First-principles data

(100)-oriented Si slab with a 2×1 reconstruction and every dimer atom singly terminated by Br, one impact of a neutral 5 eV H atom, incident along the normal, aimed at a point 0.1 Å from the highest Si atom, on a line that passes 0.77 Å from Br 2.1 Å above the top and 0.10 Å from Si at the top, slab at 0 K by r2SCAN molecular dynamics (remark: the total energy wasn't well conserved; one trajectory, not a mean) → greatest recoil energy of any of the slab's Si atoms 0.34 eV, greatest recoil energy of any of the slab's Br atoms 0.17 eV